[r2SCAN+rVV10] tetragonal BaTiO3(100) covered by cubic HoTl(110): shortest nearest-neighbor distance across the interface = 2.30 Å, interfacial dipole = -0.31 eV
[r2SCAN+rVV10] P-6m2 WC(10-10) on R-3m MgCN2(01-12): shortest nearest-neighbor distance across the interface = 1.51 Å, interfacial dipole = 1.36 eV
[r2SCAN+rVV10] rhombohedral LaCuO2(01-12) covered by tetragonal Nb3B2(100): shortest nearest-neighbor distance across the interface = 2.14 Å, interfacial dipole = 1.49 eV
[r2SCAN+rVV10] hexagonal MgTe(11-20) covered by orthorhombic PtSi(101): shortest nearest-neighbor distance across the interface = 2.61 Å, interfacial dipole = 0.24 eV
[r2SCAN+rVV10] I41/amd Mo2N(001) on P4/nmm LaOF(001): shortest nearest-neighbor distance across the interface = 2.15 Å, interfacial dipole = -0.07 eV
[r2SCAN+rVV10] Pnma PtSi(101) on C2/c SrAl4O7(110): shortest nearest-neighbor distance across the interface = 1.67 Å, interfacial dipole = 1.22 eV
[r2SCAN+rVV10] TiO2(100) (P4_2/mnm) covered by orthorhombic Nb3B4(001): shortest nearest-neighbor distance across the interface = 1.99 Å, interfacial dipole = -1.29 eV
[r2SCAN+rVV10] P63/mmc VP(10-10) on R-3m Sr2NBr(10-11): shortest nearest-neighbor distance across the interface = 2.72 Å, interfacial dipole = 1.64 eV
[r2SCAN+rVV10] trigonal Te(10-10) covered by tetragonal Zr2Ni(101): shortest nearest-neighbor distance across the interface = 2.46 Å, interfacial dipole = -0.86 eV
[r2SCAN+rVV10] trigonal La2O3(0001) covered by hexagonal Hf3Al3C5(0001): shortest nearest-neighbor distance across the interface = 1.83 Å, interfacial dipole = 1.30 eV
[r2SCAN+rVV10] Fd-3m SrPd2(111) on P-3m1 Ag2BaS2(0001): shortest nearest-neighbor distance across the interface = 2.60 Å, interfacial dipole = -1.93 eV
[r2SCAN+rVV10] tetragonal AgInS2(101) covered by hexagonal MgB2(10-10): shortest nearest-neighbor distance across the interface = 2.28 Å, interfacial dipole = -0.82 eV
[r2SCAN+rVV10] I41/amd WB(001) on P-3m1 CaMg2As2(0001): shortest nearest-neighbor distance across the interface = 2.20 Å, interfacial dipole = 2.03 eV
[r2SCAN+rVV10] P-3m1 PdTe2(0001) on R-3m CuInO2(11-20): shortest nearest-neighbor distance across the interface = 2.68 Å, interfacial dipole = 0.49 eV
[r2SCAN+rVV10] P4/mmm FePt(001) on I41/a CaMoO4(001): shortest nearest-neighbor distance across the interface = 1.98 Å, interfacial dipole = 0.29 eV
[r2SCAN+rVV10] rhombohedral AlF3(11-20) covered by tetragonal SrGa4(101): shortest nearest-neighbor distance across the interface = 2.35 Å, interfacial dipole = -2.60 eV
[r2SCAN+rVV10] hexagonal WSe2(0001) covered by cubic HfC(100): shortest nearest-neighbor distance across the interface = 3.08 Å, interfacial dipole = 0.10 eV
[r2SCAN+rVV10] β-In2S3(001) covered by anti-ThCr2Si2-type Gd2BiO2(001): shortest nearest-neighbor distance across the interface = 2.87 Å, interfacial dipole = -0.60 eV
[r2SCAN+rVV10] Ruddlesden-Popper Ba2ZrS4(001) covered by A15 Cr3Si(100): shortest nearest-neighbor distance across the interface = 2.32 Å, interfacial dipole = 1.61 eV
[r2SCAN+rVV10] P63/mmc AuSn(10-11) on R-3m CdCN2(11-20): shortest nearest-neighbor distance across the interface = 2.24 Å, interfacial dipole = 0.48 eV
[r2SCAN+rVV10] tetragonal CuAlS2(103) covered by cubic SrPd2(111): shortest nearest-neighbor distance across the interface = 2.30 Å, interfacial dipole = -2.72 eV
[r2SCAN+rVV10] rock-salt LiI(100) covered by cubic ErSb(100): shortest nearest-neighbor distance across the interface = 2.89 Å, interfacial dipole = 0.74 eV
[r2SCAN+rVV10] hexagonal GaN(10-10) covered by orthorhombic ScSi(001): shortest nearest-neighbor distance across the interface = 1.76 Å, interfacial dipole = -0.33 eV
[r2SCAN+rVV10] orthorhombic V2MoO8(010) covered by orthorhombic TiSi(001): shortest nearest-neighbor distance across the interface = 1.73 Å, interfacial dipole = -2.11 eV